DFT results

Within DD-RSH-CAM, Ti incorporated on the C sublattice (Ti_C) in beta-carborundum (remark: a lower state may be missing; this method missed its lab check on levels) is found to have a no-phonon line energy for hole trapping by the defect in charge state +1 of 1.82 eV, a lattice relaxation energy for hole capture by the +1 charge state of 0.21 eV, an average phonon energy for hole capture in charge state +1 of 83 meV, a lower bound on the HR factor for hole capture at charge +1 of 2.5, a ΔEb (classical, nonradiative hole capture, q = +1) of 3.16 eV and a vertical emission energy for radiative hole capture by the +1 state of 1.61 eV.
an isolated pair of neutral P atoms (lowest electronic state found, head-on collision, by centre-of-mass energy) was studied in scalar-relativistic LDA (remark: not checked against measurements), where its closest-approach distance at 1 eV equals 1.451 Å, its closest-approach distance at 3 eV equals 1.412 Å, its closest-approach distance at 10 eV equals 1.311 Å, its closest-approach distance at 30 eV equals 1.145 Å, its closest-approach distance at 100 eV equals 0.872 Å and its closest-approach distance at 300 eV equals 0.624 Å.
gaseous MoO2Cl2 (name: dichlorodioxomolybdenum) was studied in binary-encounter-Bethe (BEB) theory on Hartree-Fock orbitals with an ωB97M-V threshold (remark: not checked against measurements; Hartree-Fock's electronic state may differ from DFT's), where its total electron ionization (EI) cross-section maximum equals 11.3 Å² and its electron energy at the ionization cross section maximum equals 86 eV.
Within r2SCAN, an interstitial H2O (molecular or as 2 OH) in low-density amorphous InGaZnO4 (ρ = 5.53 g/cm³) (charge 0, as two hydroxyls, with O bonded to Zn at 1.96 Å, In at 2.22 Å, and O bonded to In at 2.23 Å, In at 2.23 Å, In at 2.57 Å) (remark: a learned potential made the glass) is found to have a highest harmonic LVM wavenumber of the defect in a rigid host of 3803 cm-1 and a mean Bader charge on those oxygen atoms of -1.27 e.
solid Ga(C8H14NO)Cl2 (C8H14NO has SMILES CC([O-])=CC(C)=NC(C)C) (P21/c phase, molecular solid, 4 formula units in each primitive cell) was studied in r²SCAN+rVV10//rev-vdW-DF2 (remark: the same calculation in rev-vdW-DF2 missed its lab check on differences between like compounds), where its electronic energy change on sublimation (no vibrational terms) equals 120.8 kJ/mol and its estimated sublimation enthalpy ΔH_sub at 298 K (static ΔE_sub − 2RT) equals 115.9 kJ/mol.
B diffusion into the Pt(111) surface (boron at 2.1 atoms per nm², moving from its lowest energy minimum at depths up to 2.15 Å to its lowest at depths of 2.15 to 4.3 Å) was studied in RPBE on rescaled rev-vdW-DF2 geometries (remark: not checked against measurements), where its overall ΔE‡ (no ZPE correction) equals 1.90 eV.
Within HSE06//r²SCAN+rVV10, the reaction HF(g) → HF(surface, split or whole) on HF-adsorbed β-Si3N4(10-10) (1.5 molecules/nm², initially bare) (1.32 nm² supercell) (remark: not checked against measurements; a rebuilt layer, which a real surface needn't reach) is found to have an integral reaction energy at this coverage, averaged from zero coverage of -4.74 eV and a coverage-averaged reaction energy, 0.8 nm⁻² → this coverage of -4.86 eV.
The reaction CH3* + H* → CH4(g) (recombinative desorption) at two neighbouring rebonded atoms at a step's foot (Si-CH3 and Si-H) on otherwise H-passivated Si(001)-2×1 surface with rebonded SB steps (4.73 nm² supercell) was studied in r²SCAN+rVV10 (remark: this method missed its lab check on barriers; a state with two lone dangling bonds may have a lower, spin-polarized form), where its E_act equals 3.08 eV and its reverse barrier from the adsorbed products equals 1.11 eV.